DFT results

Calculations on Lu on Hf's site next to Zr on Hf's site in monoclinic HfO2 [P21/c] (charge 0, spin 1/2, about C1 symmetry, nucleus: Hf with 7 O at 2.04 to 2.20 Å, 2.11 Å from the atom with the most spin) with DD-PBE0 on HSE06 geometries (remark: the isotropic part lacks core polarization) yield an isotropic ¹⁷⁷Hf hyperfine coupling a of -19.4 MHz and an axial ¹⁷⁷Hf hyperfine coupling b (A∥ = a + 2b) of -0.73 MHz.